{"compound": "wurtzite aluminium nitride", "system": "(Li_Al–Ga_Al) defect complex, charge +1, spin 3/2, about Cs symmetry, nucleus: Al with 4 N at 1.87 to 1.89 Å, 1.89 Å from the atom with the most spin, mean of 2 alike", "method": "PBEsol on HSE06 geometries", "²⁷Al CQ [MHz]": 3.02, "local spin population from Voronoi analysis [electrons]": 0.001}